Formula & Space group & Functional & Remark & Magnetic moment [μB/atom] \\
\hline
OReTc & P6$_{3}$mc & r2SCAN & - & 0.00 \\
B$_{4}$HfV & Immm & r2SCAN & - & 0.12 \\
FeNi5Si & P4/mmm & r2SCAN & the magnetic order is undecided & 0.70 \\
AgTiV$_{5}$W$_{3}$ & P4/nmm & r2SCAN & - & 0.00 \\
P$_{2}$SnZn & R3m & r²SCAN+rVV10 & - & 0.00 \\
Sr2Be(SO4)(OH)2F2 & C2 & HSE06 & - & 0.00 \\
MnNi & Imma & r2SCAN & - & 0.00 \\
ZnMo2O7 & Pa-3 & r2SCAN & - & 0.00 \\
B$_{2}$C$_{3}$Hf$_{2}$Ta$_{2}$ & P-6m2 & r2SCAN & - & 0.00 \\
GeHg$_{2}$S$_{4}$Si & I-42m & r²SCAN+rVV10 & - & 0.00 \\
Al$_{3}$C$_{8}$Nb$_{12}$ & P6$_{3}$/mcm & r2SCAN & - & 0.00 \\
Cs2Cu4TiMoTe4Se4 & C2 & r2SCAN & - & 0.00 \\